First-principles data

Formula & System & Theory & Remark & Result \\
\hline
the gas-phase reaction CH3C(O)CHO → OCHCO + CH3 & - & rev-vdW-DF2//PBE0-D3(BJ) & not checked against measurements & ΔH_rxn at 298 K 318.5 kJ/mol \\
the gas-phase dissociation GeFI2 → GeI2 + F & - & PBE0-D3(BJ)//ωB97X-D3(BJ) & not checked against measurements & bond cleavage energy at 0 K 3.40 eV \\
bare rutile SnO2(110) & ordered monolayer of the thiol C8H18S (R-SH → RS* + H*, R = octyl, H* on a surface anion), 3.11 molecules per nm², 2 per cell & BEEF-vdW on rev-vdW-DF2 geometries & this kind of calculation missed its lab check; sensitive to the slab's thickness; such changes were mostly too negative & WF shift vs. uncoated substrate (flat-band vacuum-level step) -1.33 eV \\
aqueous cleavage of the Si-N bond of SiH(NH2)2-NHSiH3 (a cluster model of hydrogen-rich nitride or polysilazane) by F⁻ & 3 further explicit waters, etchant at 1 mol/L, associative path & LC-ωPBE-D3(BJ)/SMD//B3LYP-D4 & this method missed its lab check; the change with temperature is unreliable; ωB97M-V's Si-N barriers are far below those from measured etch rates & log10 of the per-bond transition state theory rate in s⁻¹ at 80 °C in 1 M etchant -0.3 \\
the gas-phase dissociation MnF3⁻ → MnF2⁻ + F & - & ωB97M-V//ωB97X-D3(BJ) & not checked against measurements & reaction energy for dissociation at 0 K 5.39 eV \\
fcc Ir(111) with 3.9 Cl atoms per nm², deposited at random and annealed & mean of 2 samples, 102 Å² surface cell & r2SCAN meta-GGA & - & average interfacial Ir-Cl bond length (added atoms to substrate) 2.50 Å \\
wurtzite AlN with Mg on 16.7% of the cation sites and Zr on 16.7% of the cation sites & (0001) film at +3% biaxial strain, one quasi-random Al32Mg8Zr8N48 cell, single domain & DFT-LDA & the same calculation in r2SCAN+rVV10 missed its lab check & d33,f along the film normal 27.63 pm/V \\
a-GeSe2 & reaction Se-Se + HF → Se-F + H-Se of one molecule with one Se-Se bond, mean over 2 typical bonds & r2SCAN+rVV10 & barely checked against measurements; a learned potential made the glass; probably about 0.2 eV too low, to judge by coupled cluster on molecules; many such bonds gave no path; at some sites the attacked bond doesn't fully break; at some sites a higher saddle may lie on the way & energy of the activated complex relative to the free gas and the bare glass 1.85 eV; activation energy relative to the molecule's lowest-energy state next to the bond 2.25 eV \\
gaseous CH3CH2CH2CH2CH3 & - & PBE0-D3(BJ) & - & static dipole moment 0.09 D; HOMO level -8.89 eV; theoretical HOMO/LUMO gap, ΔE(H-L) 8.78 eV; ZPE 421.5 kJ/mol; standard entropy S° at 298 K 331 J/(mol K) \\
bare Mo(110) & Mo(CO)6 adsorbed on a full inhibitor layer of ethanethiol (bound by EtSH → C2H5S* + ½ H2; 5.9 per nm²), 1.54 nm² cell, gas at 10 Pa & transition-state theory on rev-vdW-DF2//r2SCAN+rVV10 & not checked against measurements; with estimated vibrations & log10 of the fractional coverage of physisorbed or chemisorbed intact molecules in equilibrium with the gas at 250 °C, not counting reactions -9.7 \\
H–Si(100)(2×1) with one Si–H bond per dimer atom & C atom (in CH3; bonded to 3 H, and to Si of the surface) of reacted ZnMe2 (split into CH3Zn (on Si) and CH3 (on Si)), coverage 0.85 per nm² & HSE06 ΔSCF on r2SCAN+rVV10 geometries & its lab check passed, but had no case like this; other products may be lower & C 1s BE (vs. E_vac of the adsorbate-free surface, one-point calibration to experiment) 289.03 eV \\
Mo(O)H2⁺ → Mo(O)H⁺ + H (gas phase) & - & ωB97M-V//ωB97X-D3(BJ) & not checked against measurements & reaction energy for dissociation at 0 K 2.51 eV \\